Task: estimate the r²SCAN result for a (101̄0)-oriented surface of Hf₆GaP₂ in P6̄2m (film thickness 6.2 Å).
Answer: work function Φ 3.85 eV

Task: estimate the GGA-PBEsol result for Na₃NpO₄ in Fmmm.
Answer: largest single-site spin moment (m_max) 1.666 Bohr magnetons

Q: What does r²SCAN give for a V_Ti× center (next to 2 Bi and 10 Ti) in Ti₇Bi in I4/mmm (32-atom simulation cell, Bi-rich chemical potentials)?
A: The defect formation energy is 1.80 eV.

Task: estimate the GGA-PBEsol result for an Ag_Al× center (site 1 of 3) in Ba₂Ag₃ZnAl₄ in P4̄m2 (40-atom cell, μi = μi(pure element)).
Answer: defect formation energy 0.33 eV

Task: estimate the PET-OMAD-S (machine-learned potential) result for Ta₂CN in P6̄m2.
Answer: V/N 11.0 Å3/atom

Task: estimate the BEEF-vdW result for a (1 1 0)-oriented surface of Pd₅Ni in P4/mmm (film thickness 7.7 Å).
Answer: density of states within about 0.2 eV of the Fermi energy 1.604 states/eV per atom, spin polarization near EF -45.02 % and largest single-site spin moment (m_max) 0.925 Bohr magnetons

Task: estimate the r²SCAN result for Cd5HgS3TeSe2 in Cm.
Answer: ρ 5.610 g/cm^3, ⟨dNN⟩ 2.596 Å, a-axis lattice constant 15.91 Å, b 4.317 Å, unit-cell edge length c 10.24 Å and conventional unit cell angle β 105.6 deg

Q: What does HSE give for LaRhSi₂ in P2₁/m?
A: The density of states within about 0.2 eV of the Fermi energy is 0.479 states/eV per atom.